Relaxed structures from a DFT study of N on C's site next to Si on C's site in C (Fd-3m)

They can include metastable forms, forms that only their symmetry keeps from distorting, and reference structures, such as a clean host or a free molecule. Many lattices were held, and may come from another functional. Learned potentials proposed many of the starting structures, and made any amorphous part.

A supercell with the defect (214 C, 1 N and 1 Si atoms, net moment 1 μB), relaxed in HSE06:
216
Lattice="0 0 10.6793 0 -10.6793 0 10.6793 0 0" pbc="T T T"
C 4.01 -10.231 0.445
C 7.575 -10.231 0.431
C 5.786 -8.45 0.444
C 2.253 -8.427 0.448
C 4.012 -6.668 0.446
C 7.563 -6.666 0.45
C 2.228 -4.89 0.445
C 5.777 -4.901 0.445
C 9.343 -4.894 0.447
C 0.441 -3.116 0.441
C 4.004 -3.114 0.444
C 7.536 -3.143 0.443
C 2.23 -1.329 0.443
C 5.785 -1.335 0.441
C 9.35 -8.405 0.475
C 0.453 -6.657 0.452
C 9.224 -1.428 0.527
C 0.551 -10.13 0.551
C 3.127 -9.337 1.341
C 6.681 -9.339 1.328
C 4.898 -7.561 1.337
C 1.343 -7.55 1.342
C 3.117 -5.78 1.336
C 6.671 -5.783 1.337
C 10.236 -5.776 1.341
C 1.335 -4.001 1.334
C 4.891 -4.005 1.334
C 8.447 -4.012 1.338
C 3.115 -2.222 1.333
C 6.664 -2.23 1.336
C 4.897 -0.444 1.333
C 10.249 -9.303 1.374
C 8.456 -7.541 1.353
C 10.219 -2.246 1.354
C 8.42 -0.453 1.364
C 1.37 -0.426 1.369
C 2.25 -10.231 2.25
C 5.787 -10.233 2.223
C 9.344 -10.23 2.234
C 4.011 -8.45 2.228
C 7.568 -8.45 2.227
C 2.229 -6.667 2.229
C 5.785 -6.674 2.227
C 9.345 -6.661 2.237
C 0.446 -4.89 2.228
C 4.004 -4.893 2.225
C 7.561 -4.898 2.228
C 2.223 -3.11 2.223
C 5.778 -3.117 2.225
C 9.341 -3.13 2.24
C 0.444 -1.329 2.229
C 4.006 -1.333 2.225
C 7.539 -1.333 2.244
C 0.449 -8.427 2.253
C 1.341 -9.337 3.127
C 4.898 -9.342 3.115
C 8.454 -9.342 3.119
C 3.118 -7.561 3.117
C 6.675 -7.564 3.117
C 10.237 -7.55 3.131
C 1.337 -5.78 3.117
C 4.894 -5.784 3.115
C 8.453 -5.783 3.12
C 3.113 -4.003 3.113
C 6.671 -4.006 3.113
C 10.231 -4.01 3.122
C 1.333 -2.222 3.115
C 4.891 -2.226 3.113
C 8.448 -2.227 3.119
C 3.126 -0.441 3.126
C 6.662 -0.446 3.124
C 10.233 -0.442 3.119
C 0.446 -10.231 4.01
C 4.009 -10.234 4.008
C 7.561 -10.234 4.007
C 5.787 -8.454 4.006
C 9.345 -8.452 4.01
C 2.229 -8.45 4.011
C 0.446 -6.668 4.011
C 4.006 -6.674 4.006
C 7.564 -6.677 4.007
C 2.225 -4.893 4.004
C 5.783 -4.896 4.004
C 9.343 -4.9 4.006
C 0.444 -3.114 4.004
C 4.002 -3.115 4.002
C 7.559 -3.119 4.002
C 2.225 -1.333 4.006
C 5.776 -1.336 4.005
C 9.341 -1.335 4.005
C 3.116 -9.342 4.898
C 6.673 -9.346 4.896
C 10.234 -9.344 4.899
C 1.337 -7.561 4.898
C 4.895 -7.565 4.895
C 8.454 -7.567 4.898
C 3.115 -5.784 4.894
C 6.673 -5.788 4.893
C 10.234 -5.785 4.893
C 1.335 -4.005 4.891
C 4.892 -4.007 4.892
C 8.451 -4.014 4.886
C 3.113 -2.226 4.891
C 6.668 -2.229 4.889
C 10.231 -2.228 4.891
C 1.333 -0.444 4.897
C 4.891 -0.446 4.89
C 8.451 -0.447 4.893
C 2.223 -10.233 5.786
C 5.775 -10.238 5.775
C 9.342 -10.236 5.787
C 0.444 -8.45 5.786
C 4.006 -8.454 5.786
C 7.565 -8.459 5.789
C 2.227 -6.674 5.785
C 5.784 -6.678 5.784
C 9.344 -6.671 5.781
C 0.446 -4.9 5.776
C 4.004 -4.896 5.782
C 7.561 -4.9 5.78
C 2.225 -3.117 5.778
C 5.781 -3.119 5.781
C 9.34 -3.134 5.765
C 0.442 -1.335 5.785
C 4.005 -1.336 5.776
C 7.557 -1.344 5.773
C 8.45 -2.257 6.643
C 8.457 -9.353 6.681
C 1.329 -9.339 6.68
C 4.896 -9.346 6.673
C 3.117 -7.564 6.674
C 6.675 -7.568 6.675
C 10.235 -7.551 6.667
C 1.338 -5.783 6.67
C 4.894 -5.788 6.672
C 8.452 -5.785 6.67
C 3.114 -4.006 6.67
C 6.669 -4.014 6.668
C 10.234 -4.021 6.656
C 1.336 -2.23 6.663
C 4.889 -2.229 6.668
C 3.124 -0.446 6.662
C 6.654 -0.449 6.653
C 10.221 -0.448 6.678
C 7.55 -10.264 7.55
C 0.443 -3.143 7.536
C 9.326 -1.375 7.533
C 2.244 -1.333 7.539
C 0.432 -10.231 7.574
C 4.007 -10.234 7.561
C 5.79 -8.459 7.565
C 2.228 -8.449 7.567
C 9.345 -8.426 7.553
C 0.45 -6.666 7.562
C 4.007 -6.677 7.564
C 7.561 -6.67 7.561
C 2.228 -4.897 7.56
C 5.78 -4.9 7.561
C 9.343 -4.899 7.558
C 4.003 -3.119 7.559
C 7.555 -3.132 7.555
C 5.773 -1.344 7.557
C 8.307 -0.623 8.307
C 1.338 -4.012 8.447
C 8.449 -4.014 8.448
C 6.643 -2.258 8.449
C 10.239 -2.269 8.409
C 3.12 -2.227 8.448
C 1.364 -0.453 8.419
C 6.681 -9.353 8.457
C 3.12 -9.342 8.453
C 10.246 -9.252 8.459
C 4.899 -7.567 8.453
C 1.353 -7.54 8.456
C 8.452 -7.547 8.452
C 3.12 -5.783 8.453
C 6.671 -5.785 8.451
C 10.236 -5.78 8.452
C 4.886 -4.014 8.451
C 4.894 -0.447 8.45
C 0.528 -1.428 9.224
C 2.234 -10.23 9.344
C 5.787 -10.236 9.342
C 4.011 -8.452 9.344
C 0.476 -8.405 9.349
C 7.553 -8.426 9.344
C 2.238 -6.661 9.345
C 5.781 -6.671 9.344
C 9.346 -6.661 9.346
C 0.448 -4.894 9.342
C 4.006 -4.9 9.342
C 7.558 -4.899 9.343
C 2.241 -3.13 9.341
C 5.765 -3.134 9.34
C 9.339 -3.13 9.339
C 7.533 -1.376 9.326
C 4.006 -1.335 9.341
N 9.377 -9.934 9.376
C 1.374 -9.303 10.249
C 4.899 -9.344 10.233
C 8.459 -9.252 10.245
C 6.668 -7.551 10.235
C 3.131 -7.55 10.237
C 10.245 -7.534 10.244
C 1.341 -5.776 10.236
C 4.894 -5.785 10.234
C 8.452 -5.78 10.236
C 3.123 -4.01 10.231
C 6.656 -4.021 10.234
C 10.232 -4.008 10.232
C 8.409 -2.27 10.238
C 1.355 -2.246 10.219
C 4.892 -2.228 10.231
C 3.119 -0.442 10.233
C 6.678 -0.448 10.221
Si 10.209 -0.412 10.209
